DFT results

At the r²SCAN level, LiSnRuO4 (Imma) shows a formation energy per atom of -1.60 eV per atom.
At the r2SCAN+rVV10 level, LiRb2Sb (Cmcm) shows a formation energy per atom of -0.60 eV per atom.